Calculated properties

Compound & Symmetry & Case & Theory & Result & experimental value \\
\hline
Mn2Fe3Ga3 & Pmmm & - & r2SCAN meta-GGA & volumetric mass density 7.80 g/cc; energy relative to the most stable decomposition products 47 meV/atom; cohesive energy per atom 3.76 eV atom⁻¹; total density of states (TDOS) at E$_{F}$ 0.51 per eV per atom & - \\
Ga$_{2}$SiSe & I$\bar{4}$2d & (110)-oriented surface & r2SCAN meta-GGA & surface energy σ 0.7 J/m² & - \\
Ba$_{3}$AlSb$_{3}$ & Cmce & - & r2SCAN meta-GGA & volumetric mass density 4.87 g/cc; energy relative to the most stable decomposition products -38 meV/atom; cohesive energy per atom 3.62 eV atom⁻¹ & density = 4.998 g/cm³ (orthorhombic, calculated from the unit cell, X-ray diffraction) \\
ScMoSi & P-62m & (21-30) surface & r2SCAN meta-GGA & surface energy σ 2.1 J/m² & - \\
ordered Cd$_{0.75}$Zn$_{0.25}$Te & I$\bar{4}$2m & - & HSE06 hybrid DFT & calculated smallest direct band-gap energy E$_{g}$,dir 1.71 eV & - \\
tricadmium silicate (Cd$_{3}$SiO$_{5}$) & P$\bar{4}$3m & - & DD-RSH-CAM with spin-orbit coupling & calculated difference between the lowest direct and fundamental band gaps (E$_{dir}$ − E$_{g}$) in DD-RSH-CAM 0.92 eV & - \\
MnNi$_{4}$Al$_{3}$ & R$\bar{3}$m & - & r2SCAN meta-GGA & formation energy from the elements -0.6 eV atom⁻¹ & - \\
CsSb$_{5}$Te$_{8}$ & C2/m & - & diffusion Monte Carlo on cohesion (with LDA's fixed nodes, against r²SCAN+rVV10) & ΔE$_{coh}$ (DMC − DFT) -0.13 eV atom⁻¹ & - \\
6H-strontium manganite & P6$_{3}$/mmc & - & r2SCAN meta-GGA & volumetric mass density 5.59 g/cc; energy relative to the most stable decomposition products 6 meV/atom; cohesive energy per atom 5.33 eV atom⁻¹ & - \\
LaMoO$_{3}$ & Pnma & - & r²SCAN+U & maximum altermagnetic splitting ΔE$_{max}$ 0.16 eV; average altermagnetic spin splitting 0.017 eV; energy gain of the most stable altermagnetic configuration over the lowest non-altermagnetic one 11.0 meV per magnetic atom & - \\
cesium hexafluorobromate (CsBrF$_{6}$) & R$\bar{3}$ & (11$\bar{2}$0)-oriented surface & r2SCAN meta-GGA & ionization potential (IP) 8.2 eV & - \\
In$_{2}$Te$_{2}$S & Imm2 & - & r²SCAN+rVV10 & average volume per atom 33 Å³/atom & - \\